Simulation summary

[RPBE on rescaled r²SCAN geometries] TiSi in Pnma, V_Ti–F complex, 3 Ti and 3 Si around the fluorine atom (remark: not checked against measurements): vacancy trapping energy of interstitial fluorine neglecting zero-point energy (positive when trapping is favorable) = 1.42 eV, energy released when the vacancy captures an interstitial F atom (positive if exothermic, with r²SCAN zero-point correction) = 1.44 eV
[DFT-r2SCAN] ScAl3 in Pm-3m, V_Al–F complex, 1 Al and 2 Sc around the fluorine atom (remark: not checked against measurements): vacancy trapping energy of interstitial fluorine neglecting zero-point energy (positive when trapping is favorable) = 1.21 eV, ZPE-corrected binding energy of interstitial fluorine to the vacancy (positive for attraction) = 1.21 eV
[r²SCAN+rVV10 on rescaled r²SCAN geometries] TiN in Fm-3m, F trapped at a vacancy of N, F next to 6 Ti and 12 N (remark: not checked against measurements): vacancy trapping energy of interstitial fluorine neglecting zero-point energy (positive when trapping is favorable) = 5.72 eV, energy released when the vacancy captures an interstitial F atom (positive if exothermic, with r²SCAN zero-point correction) = 5.78 eV
[DFT-r2SCAN] TiSi2 in Fddd, V_Ti–F complex, 1 Si and 1 Ti around the fluorine atom (remark: not checked against measurements): vacancy trapping energy of interstitial fluorine neglecting zero-point energy (positive when trapping is favorable) = 1.81 eV, ZPE-corrected binding energy of interstitial fluorine to the vacancy (positive for attraction) = 1.81 eV
[DFT-r2SCAN] AlTi in P4/mmm, V_Al–F complex, fluorine with 4 Ti in its first coordination shell (remark: not checked against measurements; run without spin, though r2SCAN would give the crystal moments): vacancy trapping energy of interstitial fluorine neglecting zero-point energy (positive when trapping is favorable) = 2.01 eV, ZPE-corrected binding energy of interstitial fluorine to the vacancy (positive for attraction) = 2.01 eV
[DFT-r2SCAN] HfN in Fm-3m, F trapped at a vacancy of Hf, F next to 3 Hf and 4 N (remark: not checked against measurements): vacancy trapping energy of interstitial fluorine neglecting zero-point energy (positive when trapping is favorable) = 1.52 eV, ZPE-corrected binding energy of interstitial fluorine to the vacancy (positive for attraction) = 1.54 eV
[PBEsol on rescaled r²SCAN geometries] Pt in Fm-3m, vacancy-trapped fluorine, fluorine with 12 Pt in its first coordination shell (remark: not checked against measurements; run without spin, though r2SCAN would give the crystal moments): vacancy trapping energy of interstitial fluorine neglecting zero-point energy (positive when trapping is favorable) = 3.07 eV, energy released when the vacancy captures an interstitial F atom (positive if exothermic, with r²SCAN zero-point correction) = 3.10 eV